With GFN1-xTB (tight binding), we obtain for As7Ga6In (I-4m2) a shear modulus (Hill average) of 26.16 GPa, a Young's modulus (Hill average) of 68.28 GPa, an elastic constant C11 of 98.37 GPa, an elastic constant C12 of 30.19 GPa, an elastic constant C13 of 45.77 GPa and an elastic constant C33 of 84.44 GPa.